{"compound": "HfTa5W6", "space_group": "C2/m", "system": "neutral Ta vacancy (site 2 of 3), 24-atom cell", "method": "MS-PBEl", "density of electronic states g(E) within roughly 0.4 eV on either side of the Fermi level [states/eV per atom]": 0.922}
{"compound": "Ti3CuAl2", "space_group": "P2/m", "system": "(001) surface, 6.8 Å film", "method": "hybrid DFT (HSE06)", "density of electronic states g(E) within roughly 0.2 eV on either side of the Fermi level [states/eV per atom]": 0.741}
{"compound": "Ag1 Ga1 Sc2", "space_group": "Fm-3m, No. 225", "system": "neutral scandium vacancy (V_Sc), 32-atom supercell, elemental reference states", "method": "DFT (PBEsol)", "ΔEf [eV]": 2.28}
{"compound": "Ca3 Mg4 Sc1", "space_group": "P4/mmm, No. 123", "system": "(110) face, thickness t = 10.7 Å", "method": "DFT (PBEsol)", "calculated VBM–CBM gap [eV]": 0.00}
{"compound": "Al3 Ga3 N4 P2", "space_group": "P-4m2, No. 115", "system": "selenium substituting for phosphorus (Se_P), 1 of 8 replaced", "method": "hybrid DFT (HSE06)", "remark": "doubtful: it includes the strain energy of another functional's geometry", "substitutional energy [eV]": 0.94}
{"compound": "Ba3 Cl1 In1 Se4", "space_group": "I4/mcm, No. 140", "system": "cadmium substituting for indium (Cd_In), 1 of 4 replaced", "method": "PBEsol+D3(BJ)", "calculated largest energy gap near the Fermi level [eV]": 2.306, "calculated HOMO-LUMO gap [eV]": 0.000}
{"compound": "Au1 Ca3 Ge2 Sn3", "space_group": "P-62m, No. 189", "system": "(10-10) face, thickness t = 13.0 Å", "method": "hybrid DFT (HSE06)", "calculated VBM–CBM gap [eV]": 0.00}
{"compound": "Ni8 Pt1 Y3", "space_group": "Cm, No. 8", "system": "neutral yttrium vacancy (V_Y) (next to 12 Ni, 1 Pt and 3 Y), supercell size: 36 atoms", "method": "DFT (r2SCAN)", "mean radial displacement of the defect's first coordination shell (positive outward) [Å]": -0.074, "largest atomic shift in the host crystal [Å]": 0.585}